[r²SCAN] bulk GaAs (F-43m) in which Sb substitutes for 6.25% of the As (N_Sb = 1.4×10²¹ cm⁻³), periodically doped with neutral impurities, r2SCAN cell parameters from before doping, excluding SOC (remark: not checked against measurements): conduction band velocity normalized to the undoped band's at the level one electron per dopant would reach (corrected for the dopant array's band folding) = 1.01, unfolded CB spectral weight at EF assuming 1 e⁻ per dopant = 97 %, proportion of conduction-band wavefunction weight on Sb sites at EF assuming one electron per dopant = 2.7 %, CB weight on replaced host atom (undoped, at EF for n = N_dopant) = 2.4 %
[r²SCAN on r²SCAN+rVV10 geometries] 2H-WSe₂ (space group P63/mmc) doped with 2.0×10²¹ cm⁻³ oxygen occupying 6.25% of the selenium sites, ordered uncharged dopants in a bulk layered crystal, r2SCAN+rVV10-optimized lattice of the undoped material, spin-orbit effects ignored (remark: not checked against measurements): conduction band velocity normalized to the undoped band's at the level one electron per dopant would reach (corrected for the dopant array's band folding) = 0.81, unfolded CB spectral weight at EF assuming 1 e⁻ per dopant = 72 %, proportion of conduction-band wavefunction weight on O sites at EF assuming one electron per dopant = 2.0 %, CB weight on replaced host atom (undoped, at EF for n = N_dopant) = 2.3 %
[r²SCAN] Ge-doped AlAs (F-43m, 3.4×10²⁰ cm⁻³, 1.56% of Al sites substituted), periodically doped with neutral impurities, r2SCAN cell parameters from before doping, excluding SOC (remark: not checked against measurements): conduction band velocity normalized to the undoped band's at the level one electron per dopant would reach (corrected for the dopant array's band folding) = 0.99, unfolded CB spectral weight at EF assuming 1 e⁻ per dopant = 87 %, proportion of conduction-band wavefunction weight on Ge sites at EF assuming one electron per dopant = 6.7 %, CB weight on replaced host atom (undoped, at EF for n = N_dopant) = 0.9 %